DFT results

Crystal & Space group & System & Theory & Remark & Result \\
\hline
Ca$_{3}$Pb & Pm$\bar{3}$m & uniaxially strained by +0.8% along [001] & PET-OMAD-S (machine-learned potential) & - & E$_{strain}$ 0.278 meV per atom; uniaxial tensile stress (negative in compression) 0.360 GPa \\
Li$_{2}$Fe$_{3}$TeO$_{8}$ & P6$_{3}$mc & under biaxial strain of +1.5% in the (0001) plane & MACE-MPA-0 (machine-learned potential) & - & E$_{strain}$ 3.206 meV per atom; average in-plane normal stress (+ tensile, − compressive) 3.012 GPa \\
LaCuOSe & P4/nmm & +2% strain along [100], no Poisson relaxation & MACE-MPA-0+D3(BJ) (machine-learned potential) & - & E$_{strain}$ 3.469 meV per atom; uniaxial tensile stress (negative in compression) 3.083 GPa \\
Pt$_{2}$GaSb & Pmn2$_{1}$ & under biaxial strain of +2.4% in the (001) plane & PET-OMAD-S (machine-learned potential) & - & E$_{strain}$ 10.27 meV per atom; average in-plane normal stress (+ tensile, − compressive) 3.777 GPa \\
AlN & P6$_{3}$/mmc & uniaxially strained by -0.75% along [11$\bar{2}$0] & MEAM (force field) & - & E$_{strain}$ 0.701 meV per atom; uniaxial tensile stress (negative in compression) -3.383 GPa \\
ordered Ba$_{0.8}$Ca$_{0.2}$ZrO$_{3}$ & Cmmm & uniaxially strained by +1% along [001] & PBE & - & E$_{strain}$ 1.163 meV per atom; uniaxial tensile stress (negative in compression) 2.484 GPa \\
Mo$_{3}$CrN$_{4}$ & P2/m & +3% biaxial (001) strain at constant perpendicular cell length & PET-OMat-S (machine-learned potential) & - & E$_{strain}$ 33.21 meV per atom; average in-plane normal stress (+ tensile, − compressive) 17.09 GPa \\
Ca$_{3}$P$_{2}$ & P$\bar{3}$m1 & uniaxially strained by -1% along [11$\bar{2}$0] & PET-OMat-S (machine-learned potential) & - & E$_{strain}$ 0.365 meV per atom; uniaxial tensile stress (negative in compression) -0.438 GPa \\
4H-SiC & P63mc & +3% biaxial strain in the (0001) plane & PET-OMAD-S+D3(BJ) (machine-learned potential) & - & E$_{strain}$ 31.76 meV per atom; average in-plane normal stress (+ tensile, − compressive) 15.74 GPa \\
ScInAl$_{2}$O$_{6}$ & P$\bar{3}$m1 & +2% strain along [11$\bar{2}$0], no Poisson relaxation & PBEsol & - & E$_{strain}$ 3.694 meV per atom; uniaxial tensile stress (negative in compression) 5.905 GPa \\
rhombohedral BaTiO$_{3}$ & - & under biaxial strain of +1.5% in the (0001) plane & PBE & - & E$_{strain}$ 4.935 meV per atom; average in-plane normal stress (+ tensile, − compressive) 3.704 GPa \\
ordered Mg$_{0.5}$Zn$_{0.5}$O & P$\bar{4}$m2 & sheared by +3% between the [100] and [001] axes & LDA & - & E$_{strain}$ 2.181 meV per atom; shear stress 2.003 GPa \\
RhPt & P4/mmm & +1.6% biaxial (110) strain at constant perpendicular cell length & CHGNet 0.3.0 (machine-learned potential) & - & E$_{strain}$ 10.55 meV per atom; average in-plane normal stress (+ tensile, − compressive) 6.531 GPa \\
ThCr2Si2-type LaCo$_{2}$P$_{2}$ & - & under biaxial strain of +1% in the (110) plane & SevenNet-l3i5 (machine-learned potential) & - & E$_{strain}$ 1.671 meV per atom; average in-plane normal stress (+ tensile, − compressive) 1.661 GPa \\
HfRhGe & P$\bar{6}$2m & +2% strain along [0001], no Poisson relaxation & r2SCAN & doubtful & E$_{strain}$ 4.946 meV per atom \\
W$_{3}$Re & Pm$\bar{3}$n & -4.5% biaxial (001) strain at constant perpendicular cell length & SevenNet-l3i5 (machine-learned potential) & - & E$_{strain}$ 152.7 meV per atom; average in-plane normal stress (+ tensile, − compressive) -39.04 GPa \\
Hf3TiS8 & - & sheet, +2% biaxial strain in its plane & MACE-MPA-0+D3(BJ) (machine-learned potential) & - & E$_{strain}$ 9.375 meV per atom; average in-plane stress (tensile positive) 1.943 N/m \\
LuScSi$_{2}$O$_{7}$ & C2 & uniaxially strained by -0.75% along [100] & SevenNet-l3i5 (machine-learned potential) & - & E$_{strain}$ 0.485 meV per atom; uniaxial tensile stress (negative in compression) -1.665 GPa \\
NbP & I4$_{1}$md & +3% biaxial (001) strain at constant perpendicular cell length & PBE & - & E$_{strain}$ 38.69 meV per atom; average in-plane normal stress (+ tensile, − compressive) 12.33 GPa \\
MoO$_{3}$-II & P2$_{1}$/m & uniaxially strained by +1% along [010] & LDA & - & E$_{strain}$ 1.004 meV per atom; uniaxial tensile stress (negative in compression) 2.645 GPa \\
Hf$_{5}$SnN$_{6}$ & C2/m & under biaxial strain of -2.4% in the (010) plane & MACE-MPA-0 (machine-learned potential) & - & E$_{strain}$ 12.35 meV per atom; average in-plane normal stress (+ tensile, − compressive) -7.443 GPa \\
GeSiN$_{2}$O & P2$_{1}$ & under biaxial strain of +1.5% in the (100) plane & PBE & - & E$_{strain}$ 3.994 meV per atom; average in-plane normal stress (+ tensile, − compressive) 3.389 GPa \\
V$_{3}$B$_{4}$ & Immm & +2% biaxial (010) strain at constant perpendicular cell length & PET-MAD-S 1.6 (machine-learned potential) & - & E$_{strain}$ 13.63 meV per atom; average in-plane normal stress (+ tensile, − compressive) 12.47 GPa \\
GaAl2As3 & P3m1 & -1% biaxial strain in the (11-20) plane & PET-OMAD-S (machine-learned potential) & - & E$_{strain}$ 1.987 meV per atom; average in-plane normal stress (+ tensile, − compressive) -1.394 GPa \\
ordered BiSbTe$_{1.5}$Se$_{1.5}$ & - & 2D sheet, biaxial in-plane strain ε = -1.6% & PBE & - & E$_{strain}$ 3.973 meV per atom; average in-plane stress (tensile positive) -1.215 N/m \\
ZnFe$_{2}$HfO$_{6}$ & R3 & sheared by +0.75% between the [0001] and [11$\bar{2}$0] axes & PET-OMat-S (machine-learned potential) & - & E$_{strain}$ 0.111 meV per atom; shear stress 0.434 GPa \\
In6AlAs4Sb3 & R3m & +1% biaxial strain in the (0001) plane & PET-OMat-S (machine-learned potential) & - & E$_{strain}$ 1.730 meV per atom; average in-plane normal stress (+ tensile, − compressive) 0.873 GPa \\
Mo$_{5}$Ag$_{2}$ & Fmmm & -2.25% biaxial (001) strain at constant perpendicular cell length & EAM (force field) & - & E$_{strain}$ 24.61 meV per atom; average in-plane normal stress (+ tensile, − compressive) -11.27 GPa \\
wurtzite GaP & P63mc & +1% uniaxial strain along [11-20] & SevenNet-0+D3(BJ) (machine-learned potential) & - & E$_{strain}$ 0.495 meV per atom; uniaxial tensile stress (negative in compression) 0.787 GPa \\
ordered Hf$_{0.8}$Zr$_{0.2}$C & R$\bar{3}$m & under biaxial strain of -2.25% in the (0001) plane & PET-OMAD-S (machine-learned potential) & - & E$_{strain}$ 18.05 meV per atom; average in-plane normal stress (+ tensile, − compressive) -11.11 GPa \\
HgZnSeTe & P2 & -3% biaxial strain in the (001) plane & PBEsol & - & E$_{strain}$ 9.905 meV per atom; average in-plane normal stress (+ tensile, − compressive) -2.116 GPa \\
ordered Ge$_{0.75}$Si$_{0.25}$ & R3m & sheared by +2.4% between the [0001] and [11$\bar{2}$0] axes & GFN1-xTB (tight binding) & - & E$_{strain}$ 1.413 meV per atom; shear stress 0.794 GPa \\